technetium osmium iridium carbide Tc2Os6IrC (P3m1) | r2SCAN meta-GGA | density 19.39 g/cm³ | energy above competing phases 73 meV/atom | cohesive energy 7.62 eV/atom | states at Fermi level 0.59 per eV per atom
calcium scandium ruthenium hydride CaScRuH6 (F-43m) | r2SCAN meta-GGA | density 3.82 g/cm³ | energy above competing phases 72 meV/atom | cohesive energy 3.50 eV/atom | states at Fermi level 0.41 per eV per atom
Nb5Mo2Re intermetallic (P4/mmm) | DFT (PBE) | density 10.29 g/cm³ | energy above competing phases -19 meV/atom | cohesive energy 7.09 eV/atom | states at Fermi level 0.64 per eV per atom
K3Na2ThP3 (C2/m) | r²SCAN+rVV10 | density 2.97 g/cm³ | energy above competing phases 39 meV/atom | cohesive energy 3.15 eV/atom
scandium chromium boride ScCrB4 (Cmmm) | DFT (PBE) | density 4.33 g/cm³ | energy above competing phases 8 meV/atom | cohesive energy 6.24 eV/atom | states at Fermi level 0.07 per eV per atom
cubic K2SnCl6 | r²SCAN+rVV10 | density 2.82 g/cm³ | energy above competing phases 6 meV/atom | cohesive energy 3.25 eV/atom [measured: density 2.71 g/cm³ (cubic)]
PtCu4Al2 intermetallic (R-3m) | r2SCAN meta-GGA | density 9.35 g/cm³ | energy above competing phases 55 meV/atom | cohesive energy 4.45 eV/atom | states at Fermi level 0.30 per eV per atom
platinum hydride Pt2H (Cm), spin-unpolarized | r²SCAN+rVV10 | density 18.15 g/cm³ | cohesive energy 4.81 eV/atom | states at Fermi level 0.48 per eV per atom
Li2CaSi2 (I4/mmm) | r2SCAN meta-GGA | density 1.87 g/cm³ | energy above competing phases 53 meV/atom | cohesive energy 3.28 eV/atom | states at Fermi level 0.23 per eV per atom
L12 Pd3Sn (Pm-3m) | r2SCAN meta-GGA | density 11.35 g/cm³ | energy above competing phases -41 meV/atom | cohesive energy 4.39 eV/atom | states at Fermi level 0.21 per eV per atom
MAX-phase Ti2GaN | r2SCAN meta-GGA | density 5.78 g/cm³ | energy above competing phases -42 meV/atom | cohesive energy 5.57 eV/atom | states at Fermi level 0.41 per eV per atom [measured: density 5.73 g/cm³ (hexagonal, calculated from lattice parameters)]
ordered Zr0.25Ti0.75H (Cmmm) | DFT (PBEsol) | density 4.75 g/cm³ | states at Fermi level 0.57 per eV per atom